Computed values

PBEsol+DMFT predicts that Ni3Cu(11-20) (space group R-3m) (t_film = 3.7 Å) has a largest long-lived d-shell local moment in the paramagnetic state of 0.652 μB, a largest equal-time local magnetic moment of any d shell of 1.032 μB and a quasiparticle mass renormalisation of 3.612. HSE06 predicts that CePd2In (space group P63/mmc) has a theoretical electronic band gap of 0.00 eV. As measured, it has a band gap of 0 eV (a metal, no gap). r²SCAN gives an In(Sn) center in ordered Sn0.125Si0.875 (space group P21/m) (1/8 substitution) a density of states within about 0.4 eV of the Fermi energy of 0.132 states/eV per atom. rev-vdW-DF2 gives Bi2In2GaSbSe9 (space group Cm) a formation enthalpy of -0.39 eV atom⁻¹. PBEsol predicts that Ti5PdSb2 (space group I4/mcm) has a formation enthalpy of -0.55 eV atom⁻¹. PBEsol gives a V(S) (q = 0) center in Y2SiS (space group I41/amd) (pure-element reservoirs, 32-atom supercell) a defect formation enthalpy ΔHf of 4.78 eV. HSE06 gives the (11-20) surface of Hf2Ni4ZnAl (space group P-3m1) (10.1 Å film) (remark: doubtful: it includes the strain energy of another functional's geometry) a surface formation energy of 2.06 J m-2. HISS predicts that Ga2Te5 (space group Cmc21) (remark: doubtful) has a hole effective mass (harmonic mean over directions) of 0.450 m₀.